Task: estimate the r2SCAN result for SrEuSn2O6 in Cmmm.
Answer: density 7.11 g cm⁻³, decomposition energy (negative if stable) 46 meV atom⁻¹, cohesive energy 5.20 eV per atom and DOS at EF 0.34 per eV per atom

Task: estimate the r2SCAN+U result for Cr2Si4O11 in R3.
Answer: maximum on-site magnetic moment 2.40 μ_B, magnetization 0.00 T and energy of the lowest non-ferromagnetic order relative to the ferromagnetic state -120 meV per magnetic atom

Q: What does r2SCAN+rVV10 give for K2CuMnCl6 in Pbam?
A: The formation energy is -1.69 eV per atom.

Task: estimate the PBE result for AlBO3 in I-4m2.
Answer: formation energy -2.49 eV per atom

Q: What does rev-vdW-DF2 give for LiGeP in P6_3mc?
A: The magnetization M is 0.00 Bohr magnetons per atom.

Q: What does r2SCAN+rVV10 give for Mn3TiO6 in R3?
A: The volume is 10.1 Å³/atom.

Task: estimate the r2SCAN result for ZrCd3 in Pm-3m.
Answer: density 8.43 g cm⁻³, cohesive energy 2.36 eV per atom and DOS at EF 0.77 per eV per atom

Task: estimate the HSE06 result for K2NbHO3 in I4mm.
Answer: computed smallest valence-to-conduction band separation at the same k-point 2.90 eV

Q: What does r2SCAN+rVV10 give for CdSnSCl2 in Cmcm?
A: The formation energy is -1.07 eV per atom.

Task: estimate the r2SCAN result for ScRh6GeP3 in P-6.
Answer: formation energy -0.91 eV per atom

Task: estimate the r2SCAN result for hexagonal CoNiP in P-62m.
Answer: formation energy -0.51 eV per atom

Task: estimate the r2SCAN+rVV10 result for Mn5SbTe8 in R-3m.
Answer: density 6.30 g cm⁻³, decomposition energy (negative if stable) 28 meV atom⁻¹ and cohesive energy 3.27 eV per atom

Q: What does PBE give for cesium lithium tungstate in I-4?
A: The volume is 22.8 Å³/atom.

Task: estimate the r2SCAN result for TiBeSi in P6_3/mmc.
Answer: computed VBM–CBM gap 0.00 eV

Task: estimate the PBE result for Ta2NbSi in I-4.
Answer: formation energy -0.41 eV per atom

Q: What does r2SCAN give for TiGeO3 in R-3?
A: The volume is 14.5 Å³/atom.